Crystal, Symmetry, Case, Method, Remark, Result
C, Fd-3m, "Ag on C's site, charge -1, spin 1, about C3v symmetry, nucleus: C with 3 C at 1.47 to 1.50 Å and 1 Ag at 1.90 Å, 1.9 Å from the atom with the most spin, mean of 3 alike", r²SCAN on HSE06 geometries, in a test radical the isotropic part was over 25% off the all-electron value, isotropic ¹³C hyperfine coupling constant 36.8 MHz; b(¹³C) (where A∥ = a + 2b) 22.7 MHz
4H-SiC, -, "H interstitial defect complexed with Si-site vanadium, 4H polytype, charge 0, spin 1, on the quasi-cubic site of Si, about Cs symmetry, nucleus: C with 3 Si at 1.84 Å and 1 V at 1.97 Å, 1.97 Å from the atom with the most spin, mean of 2 alike", HSE06, -, isotropic ¹³C hyperfine coupling constant -11.0 MHz; b(¹³C) (where A∥ = a + 2b) 1.50 MHz; local spin population from Voronoi analysis -0.005 electrons; PAW-sphere s spin population of the atom -0.004 electrons; p contribution to the site's PAW-sphere spin magnetisation -0.019 electrons